First-principles data

Within r2SCAN, CPZr2 [R-3m, No. 166] is found to have a reflectivity (450 nm) of 41 %, a reflectivity (550 nm) of 41 %, a reflectivity (633 nm) of 42 % and a reflectivity (650 nm) of 41 %.
Co2InSc3 [P4/mmm, No. 123] was studied in r2SCAN, where its reflectivity (450 nm) equals 48 %, its reflectivity (550 nm) equals 48 %, its reflectivity (633 nm) equals 46 % and its reflectivity (650 nm) equals 45 %.
Pt3Sb2 [Ibam, No. 72] was studied in r2SCAN, where its reflectivity (450 nm) equals 50 %, its reflectivity (550 nm) equals 53 %, its reflectivity (633 nm) equals 58 % and its reflectivity (650 nm) equals 60 %.
Within r2SCAN, Ga2PdRhTi2 [P-6m2, No. 187] is found to have a reflectivity (450 nm) of 55 %, a reflectivity (550 nm) of 54 %, a reflectivity (633 nm) of 57 % and a reflectivity (650 nm) of 58 %.
Within r2SCAN, NTi3Zr [Pm-3m, No. 221] is found to have a reflectivity (450 nm) of 59 %, a reflectivity (550 nm) of 53 %, a reflectivity (633 nm) of 54 % and a reflectivity (650 nm) of 55 %.
AlPt9Zr2 [P4/mmm, No. 123] was studied in r2SCAN, where its reflectivity (450 nm) equals 60 %, its reflectivity (550 nm) equals 58 %, its reflectivity (633 nm) equals 58 % and its reflectivity (650 nm) equals 58 %.
Within r2SCAN, NiHf2N2 [I4/mmm] is found to have a reflectivity (450 nm) of 29 %, a reflectivity (550 nm) of 32 %, a reflectivity (633 nm) of 37 % and a reflectivity (650 nm) of 38 %.
Within r2SCAN, SrRu2Al2B [P4/mmm] is found to have a reflectivity (450 nm) of 39 %, a reflectivity (550 nm) of 34 %, a reflectivity (633 nm) of 37 % and a reflectivity (650 nm) of 37 %.
Within r2SCAN, CuHfPd [P4/nmm, No. 129] is found to have a reflectivity (450 nm) of 47 %, a reflectivity (550 nm) of 43 %, a reflectivity (633 nm) of 44 % and a reflectivity (650 nm) of 44 %.
Within r2SCAN, BC2Hf4 [Cmcm, No. 63] is found to have a reflectivity (450 nm) of 39 %, a reflectivity (550 nm) of 47 %, a reflectivity (633 nm) of 47 % and a reflectivity (650 nm) of 47 %.
Cs2NaGeSb2 [Ibam] was studied in r2SCAN+rVV10, where its reflectivity (450 nm) equals 34 %, its reflectivity (550 nm) equals 33 %, its reflectivity (633 nm) equals 30 % and its reflectivity (650 nm) equals 28 %.
Within r2SCAN, MnZnZr2 [P4/mmm, No. 123] is found to have a reflectivity (450 nm) of 48 %, a reflectivity (550 nm) of 48 %, a reflectivity (633 nm) of 54 % and a reflectivity (650 nm) of 55 %.
C14 ZrAl2 [P63/mmc] was studied in r2SCAN, where its reflectivity (450 nm) equals 54 %, its reflectivity (550 nm) equals 54 %, its reflectivity (633 nm) equals 54 % and its reflectivity (650 nm) equals 55 %.
Within r2SCAN, half-Heusler MgCuSb [F-43m] is found to have a reflectivity (450 nm) of 52 %, a reflectivity (550 nm) of 47 %, a reflectivity (633 nm) of 44 % and a reflectivity (650 nm) of 44 %.
IrIn6Ge2 [P-62m] was studied in r2SCAN, where its reflectivity (450 nm) equals 70 %, its reflectivity (550 nm) equals 70 %, its reflectivity (633 nm) equals 70 % and its reflectivity (650 nm) equals 70 %.
AuMnNi2 [P4/mmm, No. 123] was studied in r2SCAN, where its reflectivity (450 nm) equals 58 %, its reflectivity (550 nm) equals 63 %, its reflectivity (633 nm) equals 63 % and its reflectivity (650 nm) equals 61 %.